Calculated properties

monoclinic HfO<sub>2</sub> [P2<sub>1</sub>/c, No. 14], Al<sub>Hf</sub>-Li<sub>i</sub> associate, charge +1, spin 1/2, about C1 symmetry, nucleus: Li with 5 O at 1.88 to 2.08 Å, 1 Al at 2.41 Å and 2 Hf at 2.76 to 2.84 Å, part of the defect, 1.92 Å from the atom with the most spin / DFT-HSE06 / smallest-magnitude principal value of the ⁷Li hyperfine tensor 1.50 MHz / A(⁷Li) principal value (middle in magnitude) -3.84 MHz / largest-magnitude principal component of the ⁷Li HFC tensor -5.12 MHz